Computed values

Compound  Space group  System  Theory  Remark  Result
anti-bixbyite Mg3N2  -  substitutional lithium on the magnesium site (Li_Mg)  r2SCAN with HSE06 band edges  further charges may be stable  unpaired electrons (charge 0) 1; unpaired electrons (charge -1) 0.00
ZnMgO2  R-3m, rhombohedral  zinc-site vacancy (V_Zn)  r2SCAN with HSE06 band edges  -  unpaired electrons (charge -1) 1; unpaired electrons (charge -2) 0.00
ZnS  P3m1, trigonal  zinc self-interstitial (Zn_i)  r2SCAN with HSE06 band edges  further charges may be stable  unpaired electrons (charge +2) 0.00; unpaired electrons (charge +1) 1; unpaired electrons (charge 0) 0.00
Cu3GaAl2Se6  C2  Ga vacancy  r2SCAN with HSE06 band edges  further charges may be stable  unpaired electrons (charge -1) 2; unpaired electrons (charge -3) 0.00
R-Nb2O5  -  substitutional molybdenum on the niobium site (Mo_Nb)  r2SCAN with HSE06 band edges  further charges may be stable  unpaired electrons (charge +1) 0.00; unpaired electrons (charge 0) 1
RbVO8P2  P21/c, monoclinic  oxygen-site vacancy (v_O), site 4e at 0.04 0.02 0.9  r2SCAN with HSE06 band edges  further charges may be stable  unpaired electrons (charge +2) 0.00; unpaired electrons (charge +1) 1; unpaired electrons (charge 0) 2
VNbCu6Te8  P-42m, tetragonal  hydrogen interstitial defect (H_i)  r2SCAN+rVV10 with HSE06 band edges  -  unpaired electrons (charge +1) 0.00; unpaired electrons (charge 0) 1; unpaired electrons (charge -1) 0.00
Na2LuMoO8P  Ibca, orthorhombic  sodium-site vacancy (V_Na)  r2SCAN with HSE06 band edges  -  unpaired electrons (charge +2) 1; unpaired electrons (charge +1) 0.00; unpaired electrons (charge 0) 1; unpaired electrons (charge -1) 0.00
Li4SeO5  C2/c, monoclinic  substitutional copper on the lithium site (Cu_Li), site 8f at 0.11 0.17 0.44  r2SCAN with HSE06 band edges  further charges may be stable  unpaired electrons (charge +2) 0.00; unpaired electrons (charge +1) 1; unpaired electrons (charge 0) 0.00; unpaired electrons (charge -2) 0.00
CuSbS3  R-3, rhombohedral  antimony self-interstitial (Sb_i)  r2SCAN+rVV10 with HSE06 band edges  further charges may be stable  unpaired electrons (charge +3) 0.00; unpaired electrons (charge +2) 1; unpaired electrons (charge +1) 0.00
brannerite-type V2MgO6  -  substitutional chromium on the magnesium site (Cr_Mg)  r2SCAN with HSE06 band edges  further charges may be stable  unpaired electrons (charge +4) 0.00; unpaired electrons (charge +1) 3; unpaired electrons (charge 0) 4
rock-salt PbTe  -  lead antisite on the tellurium site (Pb_Te)  r2SCAN+rVV10 with HSE06 band edges  -  unpaired electrons (charge +4) 0.00; unpaired electrons (charge 0) 0.00; unpaired electrons (charge -1) 1; unpaired electrons (charge -2) 0.00
AlInAg2Te4  I-4, tetragonal  silver antisite on the indium site (Ag_In)  r2SCAN+rVV10 with HSE06 band edges  further charges may be stable  unpaired electrons (charge -1) 1; unpaired electrons (charge -2) 0.00
Ag10Si3S11  P-1, triclinic  substitutional chromium on the silver site (Cr_Ag), site 2i at 0.01 0.27 0.31  r2SCAN with HSE06 band edges  -  unpaired electrons (charge +2) 3; unpaired electrons (charge +1) 4; unpaired electrons (charge 0) 5
Ga5Sc3O12  Ia-3d, cubic  substitutional manganese on the scandium site (Mn_Sc)  r2SCAN with HSE06 band edges  further charges may be stable  unpaired electrons (charge +2) 4; unpaired electrons (charge +1) 3; unpaired electrons (charge 0) 4; unpaired electrons (charge -1) 5
Y2TeSe2  Immm, orthorhombic  substitutional nitrogen on the selenium site (N_Se)  r2SCAN+rVV10 with HSE06 band edges  further charges may be stable  unpaired electrons (charge 0) 1; unpaired electrons (charge -1) 0.00
Pr4Na5Si4O16F  I-4, tetragonal  substitutional aluminum on the silicon site (Al_Si)  r2SCAN with HSE06 band edges  -  unpaired electrons (charge 0) 1; unpaired electrons (charge -1) 0.00
SnLi2Se3  Cc, monoclinic  selenium self-interstitial (Se_i)  r2SCAN+rVV10 with HSE06 band edges  -  unpaired electrons (charge +2) 0.00; unpaired electrons (charge +1) 1; unpaired electrons (charge 0) 0.00; unpaired electrons (charge -2) 0.00
Ga2CuAsTe2  I-4m2, tetragonal  gallium-site vacancy (V_Ga)  r2SCAN+rVV10 with HSE06 band edges  further charges may be stable  unpaired electrons (charge -2) 1; unpaired electrons (charge -3) 0.00
monoclinic ZnSiO3 pyroxene  -  substitutional lithium on the zinc site (Li_Zn), site 4e at 0 0.77 0.25  r2SCAN with HSE06 band edges  further charges may be stable  unpaired electrons (charge 0) 1; unpaired electrons (charge -1) 0.00
GaPoBr  P21/c, monoclinic  gallium-site vacancy (V_Ga)  r2SCAN+rVV10 with HSE06 band edges  -  unpaired electrons (charge +3) 0.00; unpaired electrons (charge +1) 0.00; unpaired electrons (charge 0) 1; unpaired electrons (charge -1) 0.00; unpaired electrons (charge -2) 1; unpaired electrons (charge -3) 0.00
Sm2O2CN2  P-3m1, trigonal  nitrogen self-interstitial (N_i)  r2SCAN with HSE06 band edges  further charges may be stable  unpaired electrons (charge -3) 0.00
VZn2BiO6  P-1, triclinic  vanadium antisite on the zinc site, site 2i at 0.28 0.39 0.67  r2SCAN with HSE06 band edges  -  unpaired electrons (charge +3) 0.00; unpaired electrons (charge +2) 1; unpaired electrons (charge +1) 2; unpaired electrons (charge 0) 3; unpaired electrons (charge -1) 4
MoSeS  P-6m2, hexagonal  substitutional manganese on the molybdenum site (Mn_Mo), site 1d at 1/3 2/3 0.5  r2SCAN+rVV10 with HSE06 band edges  -  unpaired electrons (charge +1) 0.00; unpaired electrons (charge 0) 1
Ga2AgAsSe2  I-4m2, tetragonal  arsenic antisite on the selenium site (As_Se)  r2SCAN+rVV10 with HSE06 band edges  further charges may be stable  unpaired electrons (charge 0) 1; unpaired electrons (charge -1) 0.00
hexagonal ZnTe  P63mc, hexagonal  tellurium self-interstitial (Te_i)  r2SCAN+rVV10 with HSE06 band edges  -  unpaired electrons (charge +1) 1; unpaired electrons (charge 0) 0.00; unpaired electrons (charge -2) 0.00
GaMgAgSe3  Cm, monoclinic  silver-site vacancy (V_Ag)  r2SCAN+rVV10 with HSE06 band edges  further charges may be stable  unpaired electrons (charge 0) 1; unpaired electrons (charge -1) 0.00
TiTlLi3S4  P-43m, cubic  substitutional europium on the lithium site (Eu_Li)  r2SCAN+rVV10 with HSE06 band edges  -  unpaired electrons (charge +2) 6; unpaired electrons (charge +1) 7; unpaired electrons (charge 0) 8; unpaired electrons (charge -1) 7
LiTaF6  R-3  interstitial Li  r2SCAN with HSE06 band edges  further charges may be stable  unpaired electrons (charge +1) 0.00; unpaired electrons (charge 0) 1
SnTiCa2Si2O10  P-1, triclinic  calcium-site vacancy (V_Ca)  r2SCAN with HSE06 band edges  -  unpaired electrons (charge +3) 1; unpaired electrons (charge +2) 0.00; unpaired electrons (charge +1) 1; unpaired electrons (charge 0) 0.00; unpaired electrons (charge -1) 1; unpaired electrons (charge -2) 0.00
B-Ta2O5  C2/c, monoclinic  palladium interstitial defect (Pd_i)  r2SCAN with HSE06 band edges  further charges may be stable  unpaired electrons (charge +4) 0.00; unpaired electrons (charge +3) 1; unpaired electrons (charge +2) 0.00; unpaired electrons (charge +1) 1; unpaired electrons (charge 0) 0.00
Ti7Zr5O24  Pc, monoclinic  zirconium self-interstitial (Zr_i)  r2SCAN with HSE06 band edges  further charges may be stable  unpaired electrons (charge +4) 0.00; unpaired electrons (charge +3) 1; unpaired electrons (charge +2) 0.00